Calculated properties

1. film of tetragonal GeO$_2$ (101) on orthorhombic AlInN$_2$ (110) [wurtzite (10-10)], lattice match 2: r2SCAN+rVV10 with HSE06 band edges VBM of GeO$_2$ relative to AlInN$_2$ -1.96 eV, CBM of GeO$_2$ relative to AlInN$_2$ -0.729 eV
2. film of cubic ZrOS (110) on orthorhombic AlInN$_2$ (100) [wurtzite (11-20)]: r2SCAN+rVV10 with HSE06 band edges VBM of ZrOS relative to AlInN$_2$ -0.0936 eV, CBM of ZrOS relative to AlInN$_2$ 0.874 eV